First-principles data

[DFT-HSE06] Rh2Al5 (P63/mmc), Mo substituting for Rh (12-fold site), 1 in 8: electronic DOS in a window of about ±0.4 eV centered on the Fermi energy = 0.254 states/eV per atom
[DFT-HSE06] Sc15Mo3N17F (P1): electronic DOS in a window of about ±0.4 eV centered on the Fermi energy = 0.218 states/eV per atom